| formula | system | theory | remark | electron-impact ionization rate coefficient (Maxwellian electrons, kT = 2 eV) [m³/s] | electron-impact ionization rate coefficient (Maxwellian electrons, kT = 3 eV) [m³/s] | electron-impact ionization rate coefficient (Maxwellian electrons, kT = 5 eV) [m³/s] | electron-impact ionization rate coefficient (Maxwellian electrons, kT = 10 eV) [m³/s] |
|---|---|---|---|---|---|---|---|
| gaseous IrMeCl3 | name: trichloro(methyl)iridium | binary-encounter-Bethe (BEB) theory on Hartree-Fock orbitals with an ωB97M-V threshold | not checked against measurements; Hartree-Fock's electronic state may differ from DFT's | 2.5e-16 | 2.5e-15 | 1.9e-14 | 1.1e-13 |
| gaseous WH5 | name: tungsten pentahydride | binary-encounter-Bethe (BEB) theory on Hartree-Fock orbitals with an ωB97M-V threshold | not checked against measurements; Hartree-Fock's electronic state may differ from DFT's | 2.2e-16 | 1.8e-15 | 1.2e-14 | 5.9e-14 |
| gaseous InMe3(NH3) | name: amminetrimethylindium | binary-encounter-Bethe (BEB) theory on Hartree-Fock orbitals with an ωB97M-V threshold | not checked against measurements | 7.4e-16 | 4.8e-15 | 2.6e-14 | 1.2e-13 |
| gaseous ZnHF | name: fluorohydridozinc | binary-encounter-Bethe (BEB) theory on Hartree-Fock orbitals with an ωB97M-V threshold | not checked against measurements | 2.9e-17 | 3.6e-16 | 3.2e-15 | 2.1e-14 |
| gaseous RuO2H2 | name: dihydridodioxoruthenium | binary-encounter-Bethe (BEB) theory on Hartree-Fock orbitals with an ωB97M-V threshold | not checked against measurements; its ionization threshold is unsure; Hartree-Fock's electronic state may differ from DFT's | 6.2e-17 | 7.1e-16 | 6.2e-15 | 4e-14 |
| gaseous ZrH3Cl | name: chlorotrihydridozirconium | binary-encounter-Bethe (BEB) theory on Hartree-Fock orbitals with an ωB97M-V threshold | not checked against measurements; Hartree-Fock's electronic state may differ from DFT's | 2.1e-16 | 2e-15 | 1.4e-14 | 7e-14 |
| gaseous WCp2 | name: bis(cyclopentadienyl)tungsten | binary-encounter-Bethe (BEB) theory on Hartree-Fock orbitals with an ωB97M-V threshold | not checked against measurements; Hartree-Fock's electronic state may differ from DFT's | 2.4e-15 | 1.2e-14 | 5.5e-14 | 2.3e-13 |
| gaseous Ir(hfac) | name: (hexafluoroacetylacetonato)iridium | binary-encounter-Bethe (BEB) theory on Hartree-Fock orbitals with an ωB97M-V threshold | not checked against measurements; Hartree-Fock's electronic state may differ from DFT's | 6.9e-16 | 4.3e-15 | 2.4e-14 | 1.2e-13 |
| gaseous WFCl3 | name: trichlorofluorotungsten | binary-encounter-Bethe (BEB) theory on Hartree-Fock orbitals with an ωB97M-V threshold | not checked against measurements; Hartree-Fock's electronic state may differ from DFT's | 3.2e-16 | 2.4e-15 | 1.6e-14 | 9e-14 |
| gaseous 2-C5F8 | name: octafluoro-2-pentyne | binary-encounter-Bethe (BEB) theory on Hartree-Fock orbitals with an ωB97M-V threshold | not checked against measurements | 5.3e-17 | 6.4e-16 | 6.4e-15 | 5.1e-14 |
| gaseous CHBr2 | name: dibromomethyl radical | binary-encounter-Bethe (BEB) theory on Hartree-Fock orbitals with an ωB97M-V threshold | not checked against measurements | 3.7e-16 | 2.7e-15 | 1.6e-14 | 7.8e-14 |
| gaseous InMe2Ph | name: dimethyl(phenyl)indium | binary-encounter-Bethe (BEB) theory on Hartree-Fock orbitals with an ωB97M-V threshold | not checked against measurements | 8.4e-16 | 5.8e-15 | 3.4e-14 | 1.6e-13 |
| gaseous Ir(O2CH)2 | name: bis(formato)iridium | binary-encounter-Bethe (BEB) theory on Hartree-Fock orbitals with an ωB97M-V threshold | not checked against measurements; Hartree-Fock's electronic state may differ from DFT's | 2.3e-16 | 2e-15 | 1.4e-14 | 7.9e-14 |
| gaseous Ag(dmae) | name: (2-dimethylaminoethoxo)silver | binary-encounter-Bethe (BEB) theory on Hartree-Fock orbitals with an ωB97M-V threshold | not checked against measurements; Hartree-Fock's electronic state may differ from DFT's | 7.3e-16 | 4.6e-15 | 2.6e-14 | 1.3e-13 |
| gaseous W(CO)2(NO) | name: dicarbonyl(nitrosyl)tungsten | binary-encounter-Bethe (BEB) theory on Hartree-Fock orbitals with an ωB97M-V threshold | not checked against measurements; Hartree-Fock's electronic state may differ from DFT's | 7.1e-16 | 4e-15 | 2e-14 | 9.2e-14 |
| gaseous Mo(OH)4 | name: tetrahydroxomolybdenum | binary-encounter-Bethe (BEB) theory on Hartree-Fock orbitals with an ωB97M-V threshold | not checked against measurements; Hartree-Fock's electronic state may differ from DFT's | 1.9e-16 | 1.5e-15 | 1e-14 | 6.2e-14 |